Calculated properties

fcc Cu symmetric tilt Σ5 (310)/[001] GB with Co solute, substituting on the most open Cu site, one solute atom per 0.81 nm² by r2SCAN (remark: this method missed its lab check) => segregation energy from a substitutional site in bulk Cu (negative if bound) -0.10 eV